Calculated properties

We ran r²SCAN on Na_Al in Ta3Al2C (space group P4132) (1 of 8 replaced) and found that its lattice parameter a is 7.093 Å, its average distance from the dopant site to its 12 nearest neighbors is 2.920 Å and its per-atom volume change ΔV/V0 is 1.485 %.
We ran r2SCAN+D3(BJ)+SOC on Zn_Ga (site 1 of 3) in In4Ga3AlSb8 (space group Pm) (1 of 6 replaced) (remark: doubtful: it includes the strain energy of another functional's geometry) and found that its energy of substitution is 0.31 eV.
When Ni substituting for Pd in PdCu7 (space group Fm-3m) (1 in 4) is calculated with LDA, the DOS within ~0.4 eV of EF is 0.290 states/eV per atom.
We ran SevenNet-0 (machine-learned potential) on NaGaSi (space group P63/mmc) and found that its K0 is 31 GPa.
When Co4NiPt4Cu (space group Cm) is calculated with EAM (force field), the transverse wave speed cT in a polycrystalline solid is 1.834 km s⁻¹ and the θD from the mean sound velocity is 266.4 K.
We ran HSE on RaMnSbF (1 0 0) (space group P4/nmm) (film thickness 9.0 Å) (remark: not the ground state; doubtful: it includes the strain energy of another functional's geometry) and found that its surface energy is 0.97 J m⁻².
We ran optB88-vdW on CaYPt2 (space group Fm-3m) and found that its DOS within ~0.2 eV of EF is 0.436 states/eV per atom and its avg. Fermi velocity vF is 7.960 10⁵ m/s.
We ran optB88-vdW on neutral Al_As (next to 2 Al and 2 In) in In2AlAsSb2 (space group Pm) (24-atom supercell, referenced to the pure elements) (remark: doubtful: it includes the strain energy of another functional's geometry) and found that its defect formation enthalpy ΔHf is 1.72 eV.